Calculated properties

Crystal  System  Functional  Remark  Log10 of the net rate per site in s⁻¹, ignoring competing reactions (150 °C)  Log10 of the net rate per site in s⁻¹, ignoring competing reactions (250 °C)  Log10 of the net rate per site in s⁻¹, ignoring competing reactions (350 °C)
a-SiO$_{2}$ slab with 4.1 surface OH per nm²  reaction O-H* + HfCp(NMe2)3 → O-Hf(C5H5)(NMe2)2* + HNMe2 (HfCp(NMe2)3 = (cyclopentadienyl)tris(dimethylamido)hafnium) at a full inhibitor layer of 2,2,6,6-tetramethyl-3,5-heptanedione (enol) (bound by Hthd + OH* → C11H19O2* + H2O; 1.4 per nm²), surface cell area 1.45 nm², p = 10 Pa  transition-state theory on ωB97M-V//r2SCAN+rVV10  not checked against measurements; one patch of a glass that a learned potential made; the reference layer relaxed to a lower form; the slab has a lower form; with estimated vibrations  -8.9  -8.3  -7.9